Calculated properties

We ran DFT (r2SCAN) on Y3ZrO [Pm-3m, #221] and found that its London penetration depth without defects in r2SCAN, with any correction for spin-orbit coupling is 71 nm, its coherence length without defects in r2SCAN, with any correction for spin-orbit coupling is 316 nm, its product of λ and the phonons' mean square energy in r2SCAN, with any correction for spin-orbit coupling is 125 meV² and its logarithmic mean energy of the phonons that couple in r2SCAN, with any correction for spin-orbit coupling is 12.9 meV.